Task: estimate the HSE06 hybrid DFT result for Cl substituting for O (next to 2 Ru) in layered perovskite Sr2RuO4 [I4/mmm] (12.5% Cl) (remark: doubtful: the cell isn't fully relaxed).
Answer: density of states within about 0.4 eV of the Fermi level 0.191 states/eV per atom

Q: What does r2SCAN meta-GGA give for the neutral Mn vacancy (VMn) in Ta2Mn3Ge [R-3m, no. 166] (24-atom cell)?
A: The mean outward shift of the defect site's first shell of neighbours is -0.078 Å and the largest shift of a host atom is 0.101 Å.

Q: What does r2SCAN meta-GGA give for Mg3Au2In2Ge2 [Cm, no. 8]?
A: The density of states within about 0.4 eV of the Fermi level is 0.283 states/eV per atom.

Q: What does r2SCAN+rVV10 give for a Cl-on-O substitution (ClO) in K2Pb2O3 [I213, no. 199] (1 in 12)?
A: The substitution energy is 1.31 eV.